Computed values

Within GAM, triclinic BrCl3Ge4O4Zn2 (P1, No. 1) (remark: doubtful: it includes the strain energy of another functional's geometry) is found to have an excess enthalpy over a mechanical mixture of C2/m Ge2ZnO2Cl2 and C2/m Ge2ZnO2Br2 of 1.135 meV atom⁻¹.